Compound & Symmetry & Functional & D(EF) [per eV per atom] \\
\hline
C2 Nb2 Sc1 & C2/c & r2SCAN & 0.37 \\
Br3 Ru1 Y3 & P2_1/m & r2SCAN+rVV10 & 0.28 \\
P1 Ta1 V1 & Pnma & r2SCAN & 0.57 \\
Zr2VIr3 & P63/mmc & r2SCAN & 0.96 \\
Ga2 Ge1 Ta5 & I4/mcm & r2SCAN & 0.56 \\
La3Ir2Cu2Ge4 & Immm & r2SCAN & 0.55 \\
RhPtZnAl & P4mm & r2SCAN & 0.28 \\
Pd1 Ru1 Si2 Y1 & I-4m2 & r2SCAN & 0.47 \\